Formula, Space group, Method, Bulk modulus B [GPa]
HfNbGe, I4/mmm, r2SCAN, 157